Simulation summary

We ran r²SCAN+rVV10, from the optical spectrum on BaSnS (space group P4/nmm) and found that its plasma energy of the free electrons is 4.34 eV.
We ran r²SCAN+U, from the optical spectrum on Na₄GaVO₄ (space group R3̄m) (wavelength: 633, thickness: 10) and found that its plasma energy of the free electrons is 3.36 eV.
We ran r²SCAN, from the optical spectrum on MnPtGe (space group F4̄3m) and found that its plasma energy of the free electrons is 5.99 eV.
When Li2PtAl3O6 (space group R-3m) is calculated with r²SCAN, from the optical spectrum, the plasma energy of the free electrons is 3.05 eV.